r2SCAN+rVV10 predicts that tetragonal Ra2PoSe2 (No. 139) has an effective mass of electrons in the (001) plane of 0.83 m0 and an electron effective mass along c of 0.40 m0.

r2SCAN shifted to the HSE06 gap gives monoclinic LiIn(SeO4)2 (No. 12) a zero-frequency electronic refractive index of 1.76, an ion-clamped dielectric constant of 3.10, an index of refraction at 589 nm of 1.78, a long-wavelength refractive-index anisotropy of 0.044, a birefringence at 589 nm of 0.045 and a Vd of 45.

r2SCAN+rVV10 gives monoclinic Se2Br2 (selenium monobromide) (No. 14) a shortest Se–Se bond length of 2.23 Å and a minimum selenium–bromine bond distance d_min of 2.41 Å.

DFT-r2SCAN predicts that orthorhombic AlSbO4 (aluminium antimonate) (No. 65) has a minimum aluminum–oxygen bond distance d_min of 1.92 Å and a minimum antimony–oxygen bond distance d_min of 1.95 Å.